DFT results

Q: What does PBE+U give for KNaNiF6 (F-43m) (remark: doubtful: the cell and its end members may not have kept one structure)?
A: The energy of mixing from K2NiF6 and Na2NiF6 in the Fm-3m structure is 12.55 meV/atom.